Calculated properties

Task: estimate the r2SCAN+rVV10 result for N:HfO2 (antipolar Pbca, N on 3.12% of anion sites, compensating V_O on 1.56% of O sites) (epitaxially constrained to the polar phase's -2% biaxially strained (001) plane, in its own most stable orientation, Hf32O61N2 cell).
Answer: mean Hf charge state from Bader partitioning, positive for electron loss 2.71 e, mean O charge state from Bader partitioning, positive for electron loss -1.37 e and mean N charge state from Bader partitioning, positive for electron loss -1.73 e